First-principles data

At the r2SCAN level, BiAu4Ag2 (Cmcm) shows a mass per unit volume of 14.62 g/cm3, a formation energy with respect to competing phases of 44 meV/atom, a cohesive energy (E_coh) of 3.11 eV atom⁻¹ and a total density of states (TDOS) at E_F of 0.34 per eV per atom.
According to HSE06, Li2TiS3 (R-3) has a volume of 16.2 Å³ per atom.
At the rev-vdW-DF2 level, B25C6N25 (Pm) shows a mass per unit volume of 2.31 g/cm3 and a formation energy with respect to competing phases of 55 meV/atom.
At the PBEsol level, Ta2Hf2N3 (I4/mmm) shows a formation enthalpy of -1.43 eV atom⁻¹.
According to r2SCAN, Ta3W2B12 (P6/mmm) has a computed E_gap of 0.00 eV.
According to r2SCAN, MgHgSi2As4 (I-4) has a r2SCAN electronic dielectric constant of 11.44.
According to isotropic Eliashberg theory in r2SCAN, Ru2NbY2 (Fdd2) has a superconducting critical temperature T_c from the isotropic Eliashberg equations of 5.9 K.
At the r2SCAN+U level, lead nickel tungstate (Pnma) shows a computed E_gap of 3.02 eV.
At the r2SCAN level, WCrNi2O8 (Pmmn) shows a largest atom-resolved magnetic moment of 1.61 μ_B, a J_s of 0.00 T and an energy change from FM to the most stable non-FM ordering of -10 meV per magnetic atom.
At the r2SCAN level, Al20Si4P15 (Pmma) shows a volume of 20.2 Å³ per atom.
According to HSE06, thallium hexafluorosilicate (Fm-3m) has a computed minimum direct band gap of 6.05 eV and a computed SOC-corrected band gap of 5.82 eV.
At the r2SCAN+rVV10 level, Se11S (C2) shows a computed E_gap of 1.14 eV.
According to r2SCAN+rVV10, CuNa2AsS4 (Pc) has a volume of 21.6 Å³ per atom.
At the r2SCAN level, AlFe4CuS8 (R3m) (remark: the magnetic order is undecided) shows a largest atom-resolved magnetic moment of 3.56 μ_B, a J_s of 0.00 T and a Fermi-level spin polarization magnitude of 0.00 %.
According to r2SCAN, YMgAu4 (F-43m) has a computed E_gap of 0.00 eV.
At the r2SCAN+rVV10 level, V2CoK2RbO8 (P-3m1) (non-spin-polarized) shows a volume of 13.9 Å³ per atom.
According to r2SCAN+rVV10, zinc selenite (Pnma) has a compression modulus of 105 GPa.
At the r2SCAN level, Zn2CoTa (Fm-3m) shows a volume of 13.8 Å³ per atom.
At the r2SCAN+U level, MnRhO4 (P21/c) shows a computed E_gap of 0.00 eV.
According to r2SCAN, Nb2Ti (P-3m1) has a volume of 17.7 Å³ per atom.
According to r2SCAN+rVV10, K5MnZrNbO5F6 (P-421m) has a formation enthalpy of -3.07 eV atom⁻¹.
According to r2SCAN, the (11-23) facet of Cd4Te3S (R3m) has a surface energy σ of 0.34 J/m^2.
At the r2SCAN level, Os6VTiB16 (P-6m2) shows a mass per unit volume of 10.98 g/cm3, a formation energy with respect to competing phases of 38 meV/atom, a cohesive energy (E_coh) of 6.89 eV atom⁻¹ and a total density of states (TDOS) at E_F of 0.22 per eV per atom.
According to HSE06+D3, Al2TeS4 (I4/m) has a volume of 21.6 Å³ per atom.